Computed values

Task: estimate the r²SCAN result for EuPt5InP2 (europium platinum indium phosphide) (P4/mmm).
Answer: volume 16.6 Å³ per atom

Task: estimate the PBE result for MoCrCo2B6 (molybdenum chromium cobalt boride) (Amm2).
Answer: shear modulus 176 GPa and Young's modulus 439 GPa